Calculated properties

DFT-r2SCAN run on 4H-SiC, Ba-for-Si substitution, 4H polytype, quasi-cubic (k) Si site, charge -2 finished: Ba displacement from the ideal lattice site = 0.19 Å